When O + Hf(CH3O)4 → OH + Hf(CH3O)3(HCHO) (abstraction, gas phase) is calculated with ωB97M-V//ωB97X-D3(BJ), the Eckart tunneling factor at the highest transition state (100 °C) is 1, the Eckart tunneling factor at the highest transition state (200 °C) is 1, the Eckart tunneling factor at the highest transition state (300 °C) is 1 and the Eckart tunneling factor at the highest transition state (400 °C) is 1.
We ran ωB97M-V//ωB97X-D3(BJ) on the gas-phase oxidative addition Rh[MeNC(Me)NMe](CO)2 + Cl2 → Rh[MeNC(Me)NMe]Cl2(CO)2 (Me-amd: N,N'-dimethylacetamidinate) (remark: spin-contaminated) and found that its Eckart tunneling factor at the highest transition state (100 °C) is 1, its Eckart tunneling factor at the highest transition state (200 °C) is 1, its Eckart tunneling factor at the highest transition state (300 °C) is 1 and its Eckart tunneling factor at the highest transition state (400 °C) is 1.
We ran ωB97M-V//ωB97X-D3(BJ) on the gas-phase abstraction pathway from HfI4 + SiCl3 to HfI3 + SiCl3I and found that its Eckart tunneling factor at the highest transition state (100 °C) is 1, its Eckart tunneling factor at the highest transition state (200 °C) is 1, its Eckart tunneling factor at the highest transition state (300 °C) is 1 and its Eckart tunneling factor at the highest transition state (400 °C) is 1.
When the gas-phase protolysis Pt(CH3)Cp(OH)2 + H2O → PtCp(OH)3 + CH4 is calculated with ωB97M-V//ωB97X-D3(BJ), the Eckart tunneling factor at the highest transition state (100 °C) is 3.6, the Eckart tunneling factor at the highest transition state (200 °C) is 2.1, the Eckart tunneling factor at the highest transition state (300 °C) is 1.6 and the Eckart tunneling factor at the highest transition state (400 °C) is 1.4.
When the gas-phase formation of PH2SiHI2 and H2 from SiH2I2 and PH3 by protonolysis is calculated with ωB97M-V//ωB97X-D3(BJ), the Eckart tunneling factor at the highest transition state (100 °C) is 15, the Eckart tunneling factor at the highest transition state (200 °C) is 3.7, the Eckart tunneling factor at the highest transition state (300 °C) is 2.3 and the Eckart tunneling factor at the highest transition state (400 °C) is 1.8.
When the gas-phase formation of MoO2(CH3CH2O)Br and HBr from MoO2Br2 and CH3CH2OH by protonolysis is calculated with ωB97M-V//ωB97X-D3(BJ), the Eckart tunneling factor at the highest transition state (100 °C) is 1.4, the Eckart tunneling factor at the highest transition state (200 °C) is 1.2, the Eckart tunneling factor at the highest transition state (300 °C) is 1.1 and the Eckart tunneling factor at the highest transition state (400 °C) is 1.1.
When the gas-phase ligand exchange TaH2Cl3 + SiH4 → TaH3Cl2 + SiH3Cl is calculated with ωB97M-V//ωB97X-D3(BJ), the Eckart tunneling factor at the highest transition state (100 °C) is 1, the Eckart tunneling factor at the highest transition state (200 °C) is 1, the Eckart tunneling factor at the highest transition state (300 °C) is 1 and the Eckart tunneling factor at the highest transition state (400 °C) is 1.
We ran ωB97M-V//ωB97X-D3(BJ) on the gas-phase formation of Al(CH3)2Br and CH4 from Al(CH3)3 and HBr by protonolysis and found that its Eckart tunneling factor at the highest transition state (100 °C) is 1.1, its Eckart tunneling factor at the highest transition state (200 °C) is 1, its Eckart tunneling factor at the highest transition state (300 °C) is 1 and its Eckart tunneling factor at the highest transition state (400 °C) is 1.
When the vapor-phase oxidative addition (OA) step IrCl3 + CH3CH2I → Ir(C2H5)Cl3I is calculated with ωB97M-V//ωB97X-D3(BJ), the Eckart tunneling factor at the highest transition state (100 °C, singlet path) is 1, the Eckart tunneling factor at the highest transition state (200 °C, singlet path) is 1, the Eckart tunneling factor at the highest transition state (300 °C, singlet path) is 1 and the Eckart tunneling factor at the highest transition state (400 °C, singlet path) is 1.